Simulation summary

| Formula | Space group | Case | Method | Result |
|---|---|---|---|---|
| SeS | No. 5 | - | r2SCAN+rVV10 | cell volume per atom 26.2 Å³/atom |
| KPbVO4 | No. 4 | nonmagnetic calculation | r2SCAN | mass density 4.83 g/cm³; E_coh per atom 5.00 eV/atom |
| LaI3 | No. 194 | - | HSE06+D3 | cell volume per atom 47.0 Å³/atom |
| Mn3Ge2 | C2/m | - | r2SCAN | mass density 6.31 g/cm³; energy relative to competing phases 209 meV per atom; E_coh per atom 3.47 eV/atom; electronic density of states at the Fermi level N(EF) 0.50 per eV per atom |